DFT results

PET-OMat-S (machine-learned potential) run on trigonal SnSi2 [P3m1] finished: average volume per atom = 25.2 Å³ per atom
DFT-PBE run on orthorhombic MnPtNi2 [Pmmm], +0.5% axial strain in the [001] direction finished: average volume per atom = 12.9 Å³ per atom